Formula; Space group; Case; Method; Remark; E_f [eV]
As3Ga2In4P3; Cm; neutral gallium-on-indium antisite (Ga_In) (site 4 of 4), relative to the pure elements, supercell of 36 atoms; r2SCAN meta-GGA; -; -0.24
ScIn3Al2N6 (scandium indium aluminum nitride); P3m1; neutral nitrogen vacancy (V_N) (site 6 of 6), relative to the pure elements, supercell of 36 atoms; GGA-PBEsol; -; 1.51
BiSb3SeTe5; Cm; neutral tellurium vacancy (V_Te) (site 4 of 5), relative to the pure elements, supercell of 30 atoms; DFT-LDA; doubtful: it includes the strain energy of another functional's geometry; 1.77
Sb2Te3; Immm; neutral antimony vacancy (V_Sb) (site 2 of 2), Te-rich case, periodic cell with 30 atoms; GGA-PBEsol; -; 0.03
GaAl7N8 (gallium aluminum nitride); Pm; neutral nitrogen vacancy (V_N) (site 3 of 8), relative to the pure elements, supercell of 32 atoms; r2SCAN meta-GGA; doubtful: it includes the strain energy of another functional's geometry; 6.76
W2B (tungsten boride); I4/mcm; neutral interstitial hydrogen atom (H_i), in-plane strain: -2% biaxial, plane: (001), cell size: 24 atoms, μ_B at the B-rich limit; WC; doubtful: it includes the strain energy of another functional's geometry; 0.53
Ge5Si3; R3m; neutral Si vacancy (site 2 of 3), 32-atom cell, Si-rich; PET-OMat-S (machine-learned potential); -; 2.37
Bi2Sb2SeTe5; -; neutral Bi vacancy in a sheet, 20-atom cell, from the pure elements; GGA-PBEsol; -; 1.99
As2BaOTi2; P4/mmm; neutral oxygen vacancy (V_O), relative to the pure elements, supercell of 24 atoms; GGA-PBEsol; -; 5.74
GaAlB2N4; P3m1; neutral N vacancy (next to 4 B), 32-atom cell, from the pure elements; MACE-MPA-0 (machine-learned potential); -; 3.61
SnC (tin carbide); P6_3mc; neutral carbon vacancy (V_C) (site 2 of 2), C-rich case, periodic cell with 32 atoms; r²SCAN+D3(BJ); doubtful: it includes the strain energy of another functional's geometry; 0.85
GaAl5N6 (gallium aluminum nitride); Cm; neutral interstitial oxygen atom (O_i), relative to the pure elements, supercell of 36 atoms; MACE-MPA-0+D3(BJ) (machine-learned potential); -; 1.18
Al5As2N2P; R3m; neutral aluminum vacancy (V_Al) (site 4 of 5), relative to the pure elements, supercell of 30 atoms; GGA-PBE; doubtful; 2.18
C15 Laves phase BaPd2; Fd-3m; neutral O interstitial, 24-atom cell, Ba-rich; MACE-MPA-0 (machine-learned potential); -; -1.40
SSeZn2; P3m1; neutral selenium vacancy (V_Se) (site 2 of 3), relative to the pure elements, supercell of 36 atoms; PET-OMAD-S (machine-learned potential); -; 3.42
Cd2HgZnTe4 (cadmium mercury zinc telluride); P3m1; neutral mercury-on-zinc antisite (Hg_Zn), relative to the pure elements, supercell of 32 atoms; r2SCAN meta-GGA; -; 0.61